At the DFT (r2SCAN) level, an O atom (bonded to 2 Ga and 1 Zn; 3.21 Å from the defect) at interstitial H (charge -1; as H on metal; nearest metals Ga at 1.6 Å, Zn at 1.8 Å, Zn at 2.5 Å, Ga at 2.6 Å and Zn at 2.7 Å) in amorphous InGaZnO4 (cooled at 3 K/ps) (remark: such values missed their lab check; a learned potential made the glass; usually not the lowest form at this charge) shows a C_Q(¹⁷O) of 5.69 MHz and a η (EFG) of 0.22.